Simulation summary

[B3LYP] Cs4Ca4AsPSb2 (Ama2) (remark: doubtful: it includes the strain energy of another functional's geometry): total-energy difference E − E(ordered I4mm) = -7.833 meV per atom
[rev-vdW-DF2] Li2CaAsP (#8) (remark: doubtful: it includes the strain energy of another functional's geometry): total-energy difference E − E(ordered I4mm) = -3.399 meV per atom